Calculated properties

Calculations on Li/Si co-doped zinc-blende AlN (4.17% Li and 8.33% Si, as fractions of cation sites) (stress-free, one quasi-random Al42Si4Li2N48 cell) with HSE06 on r2SCAN+rVV10 geometries (remark: not checked against measurements) yield a relative energy (wurtzite phase = 0) of 80.3 meV per formula unit.

With rev-vdW-DF2, we obtain for AlI3* dissociation to AlI2* + I* over Al-precovered, Al-terminated Al3Ti(110) (17.1 adatoms/nm²) (1.4 nm² cell) (remark: this method missed its lab check on clean surfaces' barriers; the top lies below the separated reactants or products) an apparent activation energy relative to the gas-phase reactant of -1.55 eV and a ΔΔE_TS (covered − clean, each vs. gas phase) of 0.88 eV.

Calculations on a complex of Mg incorporated on the Ga sublattice and B incorporated on the Ga sublattice in wurtzite GaN (space group P63mc) (charge 0, spin 1/2, about C1 symmetry, nucleus: Ga with 4 N at 1.88 to 1.95 Å, 1.94 Å from the atom with the most spin) with DD-PBE0 on HSE06 geometries yield a ⁶⁹Ga nuclear quadrupole coupling eQV_zz/h of -19.3 MHz and an atomic spin population (Voronoi partitioning) of -0.004 electrons.

Calculations on O interstitial (O_i) near the interface, o-Hf0.5Zr0.5O2(100) on a-SiO2 (0.4 Å into the orthorhombic Hf0.5Zr0.5O2 from interface 2, bonded to 1 Hf + 1 Si + 1 Zr at charge +2, bonded to 1 Hf + 1 Si + 1 Zr at charge -2, Fermi level at the VBM of orthorhombic Hf0.5Zr0.5O2, against O2 molecules) with r2SCAN meta-GGA (remark: one site in one model; its rebonding leaves an atom further out short of a bond; the defect moves or rebonds away from this site; its depth differs with its charge; not checked against measurements) yield a formation energy for a defect charge of +2 of -0.68 eV.

Calculations on Ga migration by the vacancy mechanism in Ru2Al3 (space group I4/mmm) (on Ru's site, paired with a vacancy of Ru) with RPBE on r2SCAN geometries (remark: not checked against measurements; an upper bound; activation energies built on it missed their lab check) yield a migration energy in the (001) plane of 3.09 eV, an upper bound on the barrier to 3D long-range migration, Em of 5.92 eV and a highest saddle-point energy for solute jumps, relative to the most stable solute–vacancy pair of 2.11 eV.

Calculations on Y incorporated on the Al sublattice in InAl3P4 (space group P-43m) (an ordered alloy, in the growth that favours it most, with chemical potentials relative to the elements of -3 eV for Y and -0.74 eV for Al) with r2SCAN with HSE06 band edges (remark: the defect may not keep this charge in a larger cell; not checked against measurements) yield a formation energy E_f of the defect with charge +1 for a Fermi level at the top of the valence band of 2.37 eV, a formation energy E_f of the defect with charge -1 for a Fermi level at the top of the valence band of 4.72 eV and a formation energy E_f of the defect with charge -2 for a Fermi level at the top of the valence band of 7.76 eV.

Calculations on the reaction Ti(CH3CH(CH3)O)* → Ti(CH3C(CH3)O)* + H* on Si/Ti-terminated Ti5Si3(0001) with rev-vdW-DF2 (remark: the program warned about an electronic state) yield a dTS(C-H), breaking bond of 1.50 Å, an abs(ν_imag) at the TS, rigid slab of 916 1/cm, a net Bader charge of the adsorbate at the transition state of 0.13 e and a ΔZPE‡ (forward) of -0.17 eV.

With r2SCAN+rVV10, we obtain for Zn/Ge co-doped zinc-blende GaN (4.17% Zn and 4.17% Ge, as fractions of cation sites) (stress-free, one quasi-random Ga44Zn2Ge2N48 cell) an average QTAIM atomic charge of Ga of 1.66 e, an average QTAIM atomic charge of Ge of 2.06 e, an average QTAIM atomic charge of Zn of 1.11 e and an average QTAIM atomic charge of N of -1.65 e.